DFT results

r2SCAN+rVV10 run on bcc Li(110)/cubic ScSe(100) stack, fit 2 finished: work of separation W_sep = 0.886 J m⁻², shortest interatomic distance across the interface = 2.45 Å, V_CPD = 0.217 eV
r2SCAN+rVV10 run on Fm-3m Co2FeAl(110) on Fm-3m Pt(110) finished: work of separation W_sep = 4.90 J m⁻², shortest interatomic distance across the interface = 2.47 Å, V_CPD = -0.571 eV
r2SCAN+rVV10 run on hexagonal BaNiO3(11-20)/cubic RbCl(100) stack finished: work of separation W_sep = 0.656 J m⁻², shortest interatomic distance across the interface = 2.77 Å, interface dipole potential step ΔV = 0.917 eV
r2SCAN+rVV10 run on orthorhombic RuP2(010)/tetragonal ZrO2(100) stack, fit 2 finished: work of separation W_sep = 1.09 J m⁻², shortest interatomic distance across the interface = 1.61 Å, interface dipole potential step ΔV = 2.34 eV